1. MgNi2W3O12 (P2/c, no. 13): r2SCAN+U with the gap of HSE06, with independent particles extinction coefficient k of the film at 248 nm 0.58, n_film(248 nm) 3.07